Calculations on cesium sodium osmium oxide (CsNaOsO4) [I-4, tetragonal] (uniaxial strain ε = +2% along [001]) with DFT-PBEsol yield an electron effective mass of 3.68 mₑ.

With DFT-PBEsol, we obtain for Sc2SbPO6 [R3m, rhombohedral] an electron effective mass of 1.08 mₑ.

With MS2, we obtain for Pb3MoO6 [C2/m] an electron effective mass of 0.62 mₑ.

With mTASK, we obtain for Al4BAs5 [I-4m2, tetragonal] (constrained to the Al4BP5 lattice) an electron effective mass of 0.33 mₑ.

Calculations on borazine (BNH2) (under 1.5 GPa pressure) with HSE06+D3(BJ) yield an electron effective mass of 1.36 mₑ.

With rev-vdW-DF2, we obtain for trippkeite CuAs2O4 (under biaxial strain of +1.5% in the (110) plane) (remark: doubtful) an electron effective mass of 3.37 mₑ.

With DFT (LDA), we obtain for CsRbLi2Cd2Te4 [C222] an electron effective mass of 0.15 mₑ.

With LAK, we obtain for CaB2S4 [Cccm, orthorhombic] an electron effective mass of 0.60 mₑ.

Calculations on ruthenium oxide (RuO4) [C2/c, monoclinic] (under biaxial strain of +2% in the (001) plane) with r2SCAN+rVV10 yield an electron effective mass of 2.28 mₑ.

With HSE06+D3, we obtain for C5N4 [R3c, rhombohedral] (+6.75% [1-100]/[11-20] shear strain) (remark: doubtful) an electron effective mass of 2.26 mₑ.

With DFT-HSE06, we obtain for N-Nb2O5 an electron effective mass of 0.66 mₑ. In the lab, Nb2O5 (phase not stated) shows an electron mass of 3 m_e (density-of-states).

Calculations on C20H20S2 [P-1] with rVV10 (remark: doubtful: two programs disagree under rVV10) yield an electron effective mass of 2.48 mₑ.

With rVV10, we obtain for Cd2PbSnBr4I4 [P-1, triclinic] (+2.25% (100) biaxial strain, out-of-plane dimension fixed) an electron effective mass of 0.34 mₑ.

Calculations on ordered Cs0.5Na2.5As [Immm, orthorhombic] with DFT-r2SCAN yield an electron effective mass of 0.11 mₑ.

Calculations on sodium tungsten oxide (Na4WO5) [I4, tetragonal] with DFT-PBEsol yield an electron effective mass of 4.17 mₑ.

With WC, we obtain for AgAlO2 [P63/mmc] (+1.2% shear strain between [11-20] and [1-100]) an electron effective mass of 0.49 mₑ.